[HSE06 ΔSCF on r²SCAN+rVV10 geometries] AlN(0001), with three F for every four top Al atoms, Al atom (bonded to 3 Cl, and to 2 F of the surface) of intact adsorbed AlCl3, coverage 1.00 per nm² (remark: not checked against measurements; the slab has an unscreened polarization field; partly dissociated, with a bond stretched by over 18%; at best metastable, as a reacted form is lower; a bond of the surface opens): Al 2p3/2 binding energy shift relative to Al bonded to 3 Cl in gas-phase AlCl3 = -0.15 eV